When Ge₂ON₂ (space group No. 36) is calculated with r2SCAN, the compression modulus is 85 GPa.
We ran r2SCAN on Dy₄Sb₃Se (space group No. 65) and found that its compression modulus is 69 GPa.
When Ba7GeTa16O48 (space group P31m) is calculated with PBEsol, the compression modulus is 83 GPa.
When Rb₄MgF₆ (space group No. 167) is calculated with r2SCAN+rVV10, the compression modulus is 35 GPa.
We ran r2SCAN+U on CaCu₃O₄ (space group No. 223) and found that its compression modulus is 166 GPa.
We ran r2SCAN+D4 on AlGePo (space group No. 166) and found that its compression modulus is 28 GPa.
When Cu3Au-type PaIr₃ is calculated with r2SCAN, the compression modulus is 275 GPa.
We ran r2SCAN+rVV10 on Ag₈CuCd₃Sn₄Se₁₂S₄ (space group No. 8) and found that its compression modulus is 56 GPa.
When CaRh₃Ge₂ (space group No. 191) is calculated with r2SCAN, the compression modulus is 152 GPa.
When ThNCl (space group No. 129) is calculated with r2SCAN+rVV10, the compression modulus is 96 GPa.
We ran r2SCAN on LiBaN (space group No. 131) and found that its compression modulus is 48 GPa.
When Mo4Ni2N (space group Fd-3m) is calculated with r2SCAN, the compression modulus is 298 GPa.
We ran r2SCAN on NiOsSb4 (space group P21/c) and found that its compression modulus is 107 GPa.
We ran r2SCAN on CsCl-type ZrOs and found that its compression modulus is 219 GPa.
When Y₃Rh₂Si₃ (space group No. 63) is calculated with r2SCAN, the compression modulus is 115 GPa.
We ran r2SCAN on ScTiSb (space group No. 129) and found that its compression modulus is 95 GPa.